According to DFT-r2SCAN, orthorhombic FeCr3O8 (Cmmm, No. 65) has a volume per atom of 9.3 Å³ per atom.
At the the RPA on a reaction (on r²SCAN's orbitals) level, LiCu3Ga4S8 (P-4) (reaction: uptake_O2) shows a −ΔE_RPA for O2 uptake of 4.39 eV per molecule.